{"compound": "VCrTeO6", "space_group": "P42nm, #102", "method": "r2SCAN+U", "V/N [Å³ per atom]": 10.6}
{"compound": "IrGd4Te3", "space_group": "I-43m, #217", "system": "(110) face", "method": "r2SCAN+rVV10", "work function φ [eV]": 3.57}
{"compound": "MoMg3O6", "space_group": "R3, #146", "method": "a learned potential, on a structure that the potential relaxed and DFT didn't", "V_MLIP (MLIP-relaxed geometry, not DFT-relaxed) [Å³ per atom]": 10.38, "MLFF formation energy E_form of the MLFF-optimised structure without DFT re-optimisation [eV atom⁻¹]": -2.659, "MLP-predicted formation energy with respect to competing phases for a structure relaxed by the MLP only, without DFT [meV/atom]": 58}
{"compound": "Ta2RbN3", "space_group": "P-3m1, #164", "method": "r2SCAN", "shear modulus G [GPa]": 100, "Young's modulus of elasticity [GPa]": 250}
{"compound": "BaRu2Sb2", "space_group": "I4/mmm", "method": "r2SCAN", "ΔHf [eV atom⁻¹]": -0.53}
{"compound": "Ni2Pr2Li", "space_group": "P4/mbm, #127", "system": "(110) face", "method": "RPBE", "DFT-RPBE adsorption energy Ead of molecularly adsorbed N2 [eV]": -0.85}
{"compound": "Li5AlF8", "space_group": "P63mc", "method": "r2SCAN", "shear modulus G [GPa]": 38, "Young's modulus of elasticity [GPa]": 95}
{"compound": "Zr2Sc6KN9", "space_group": "P63/mmc, #194", "method": "r2SCAN", "ΔHf [eV atom⁻¹]": -1.97}
{"compound": "Cu2La3Sb4", "space_group": "I-42d, #122", "system": "(312) face", "method": "r2SCAN", "γ_surf [J/m^2]": 0.90}
{"compound": "PdCo2Te6", "space_group": "P-31m, #162", "method": "r2SCAN+rVV10", "calculated bandgap [eV]": 0.00}
{"compound": "Ba2BiGaO6", "space_group": "Fm-3m", "method": "r2SCAN+rVV10", "mass density [g/cm3]": 7.84, "E_hull (compound itself excluded from the hull) [meV/atom]": -19, "cohesive energy (E_coh) [eV atom⁻¹]": 4.97, "total DOS at the Fermi energy [per eV per atom]": 0.03}
{"compound": "RhBO3", "space_group": "Pnma, #62", "method": "HSE06", "calculated direct gap Eg^dir [eV]": 2.66}